Computed values

With G₀W₀@r2SCAN, before the exciton, we obtain for Li2ZrTeO6 (R3) a theoretical band gap by G0W0, before the exciton of 5.63 eV. With G₀W₀@r2SCAN, before the exciton, we obtain for the silver zinc vanadium oxide AgZnVO4 (I-4) a theoretical band gap by G0W0, before the exciton of 4.18 eV.